Calculated properties

gallium mononitride (GaN), O–F complex (O_N–F_i), charge +1, spin 1/2, about C1 symmetry, nucleus: Ga with 4 N at 1.94 Å, 1.94 Å from the atom with the most spin by r2SCAN on HSE06 geometries (remark: this charge is never the stable one) → nuclear quadrupole coupling constant (NQCC) of gallium-69 14.8 MHz, net spin within the atom's Voronoi cell -0.008 electrons